Simulation summary

When Ga4Te2SeS (space group P3m1, no. 156) is calculated with MACE-MPA-0+D3(BJ) (machine-learned potential), the elastic stiffness constant C44 is 12.08 GPa.
When Mo2Se3Te (space group P3m1, no. 156) ((0001)-plane biaxial strain: +1.6%) is calculated with PBEsol, the average electron effective mass is 0.70 m_e.